Calculated properties

Ni occupying a Co site at the coincidence-site-lattice Σ5 (310)[001] symmetric tilt boundary in fluorite CoSi₂, Γ = 1/0.89 atoms/nm²; RPBE (remark: not checked against measurements); lowest segregation energy, referenced to a substitutional site in bulk CoSi₂ (negative values favour segregation): -0.14 eV